Simulation summary

PET-OMat-S (machine-learned potential) gives Ga4BAs5 (R3m) a ΔEf of -0.14 eV atom⁻¹.